{"compound": "periodic bulk crystal of HfF4", "space_group": "C2/c", "system": "etch reaction HfF4(s) + 3 CH3OH(g) → HfF(OCH3)3(g) + 3 HF(g)", "method": "r2SCAN+rVV10", "overall energy of reaction per atom etched [eV]": 4.04}
{"compound": "AlCl2 adsorbed on Al-terminated θ-CuAl2(001)", "method": "rev-vdW-DF2", "shortest bond from adsorbate Al to surface Al [Å]": 2.59, "shortest Cl-Al distance (adsorbate Cl, surface Al) [Å]": 2.40, "length of the longest Al-Cl bond within the adsorbed species [Å]": 2.32}
{"compound": "an isolated pair of neutral Na and Zn atoms", "system": "lowest electronic state found", "method": "scalar-relativistic r2SCAN", "highest occupied molecular orbital energy at a separation of 0.45 Å [eV]": -3.57, "highest occupied molecular orbital energy at a separation of 0.5 Å [eV]": -4.19, "highest occupied molecular orbital energy at a separation of 0.6 Å [eV]": -4.57, "highest occupied molecular orbital energy at a separation of 0.7 Å [eV]": -4.21, "highest occupied molecular orbital energy at a separation of 0.8 Å [eV]": -4.11, "highest occupied molecular orbital energy at a separation of 0.9 Å [eV]": -3.64}
{"compound": "gas-phase reaction SiH3N(C(CH3)(NCH3))(CH3) → SiH3NC(CH3)(NCH3) + CH3", "method": "a collision-limit estimate on ωB97M-V//PBE0-D3(BJ) with Lindemann falloff", "remark": "not checked against measurements; a species has a lower, rearranged form", "common logarithm of an upper bound to k in s⁻¹ at 300 °C, N2 bath gas at 100 Pa": -12.3}
{"compound": "Mo(110), with half a layer of O in threefold hollows (2×1)", "system": "F atom (bonded to Mo, and to Mo of the surface) of intact adsorbed MoF6, coverage 0.89 per nm²", "method": "r2SCAN on r2SCAN+rVV10 geometries", "remark": "partly dissociated, with a bond stretched by over 18%; at best metastable, as a reacted form is lower; a bond of the surface opens", "initial-state Bader charge of F (no core hole) [e]": -0.70, "Q_Bader of F (final state, incl. core-hole charge) [e]": -0.04, "extra electrons in the adsorbate's Bader volumes with the core hole relative to the ground state (overestimate of charge transfer)": 0.58}
{"compound": "amorphous 1:1:4 indium-gallium-zinc oxide", "system": "Zn atom (bonded to 4 O; 3.73 Å from the defect) at interstitial H (charge +1; as a hydroxyl; nearest metals Zn at 2.3 Å, Zn at 2.4 Å, Zn at 2.4 Å, In at 2.5 Å and Zn at 2.6 Å)", "method": "LAK on r2SCAN geometries", "remark": "such values missed their lab check; a learned potential made the glass; includes a lasting rearrangement of the glass", "⁶⁷Zn NQCC (C_Q) [MHz]": -16.3}
{"compound": "CH3C(CH2)CH3–MoSi2(110) adsorption system (tetragonal substrate, molybdenum/silicon surface termination)", "method": "rev-vdW-DF2", "shortest C-Si distance (adsorbate C, surface Si) [Å]": 1.97, "shortest C-Mo distance (adsorbate C, surface Mo) [Å]": 2.57, "shortest H-Mo distance (adsorbate H, surface Mo) [Å]": 2.04, "C-H bond length of the adsorbed species [Å]": 1.15, "longest C–C bond in the adsorbed species [Å]": 1.53}
{"compound": "orthorhombic ZrNbP", "space_group": "Pnma", "system": "DFT-r2SCAN optimised structure, b0 < a0 < c0", "method": "DFT-HSE06", "ballistic conductance per unit area across the (001) plane [×10¹⁵ S/m²]": 0.375, "ballistic conductance per unit area across the (100) plane [×10¹⁵ S/m²]": 0.388, "ballistic conductance per unit area across the (010) plane [×10¹⁵ S/m²]": 0.318, "ballistic conductance per unit area across the (110) plane [×10¹⁵ S/m²]": 0.337, "ballistic conductance per unit area across the (101) plane [×10¹⁵ S/m²]": 0.385, "ballistic conductance per unit area across the (011) plane [×10¹⁵ S/m²]": 0.327}
{"compound": "one Pb atom on free-standing monolayer h-BN with a four-atom hole (one B and its three neighbours)", "method": "rev-vdW-DF2 on r2SCAN+rVV10 geometries", "remark": "not checked against measurements; the path didn't fully converge; assumes that the spin changes freely", "penetration barrier through the sheet from the landing site [eV]": 3.07}
{"compound": "In2O3(111) (bixbyite phase, fluorinated, 3.4 μ-F/nm²) + 3.4 adsorbed HF/nm²", "system": "1.78 nm² supercell", "method": "r2SCAN+rVV10", "remark": "a rebuilt layer, which a real surface needn't reach; from a provisional projection", "average ICOHP of intact back bonds to F and O before modification, for surface In that bonds to 1 added F [eV]": -3.48, "mean back-bond ICOHP after the modification step for surface indium bearing 1 added F (intact bonds to fluorine and oxygen only) [eV]": -3.37}
{"compound": "Si(100)-2×1 saturated with one OH and one H per dimer (OH groups aligned on one side of the row)", "system": "band of the rock of CH2 bonded to C and N (mixed with the rock of CH3 bonded to C; rock of CH3 bonded to N; the higher in wavenumber of 2 such; one mode per cell) at the reacting site after the step O-H* + Hf(NEtMe)4 → O-Hf(NEtMe)3* + HNEtMe, 1.2 nm² surface cell", "method": "r2SCAN+rVV10", "remark": "the product may have lower forms", "portion of the band attributable to the stated motion [%]": 33}
{"compound": "AgNbO3 (ilmenite type)", "system": "relaxed to zero stress, R-3 symmetry", "method": "r2SCAN+rVV10", "remark": "not checked against measurements; the ilmenite-type cell's phonons weren't tested", "lattice constant along the shortest axis [Å]": 5.349, "intermediate unit-cell length [Å]": 5.349, "longest lattice parameter [Å]": 16.084, "V/f.u. [Å3]": 66.43, "largest atomic shift from an ideal position [Å]": 0.09}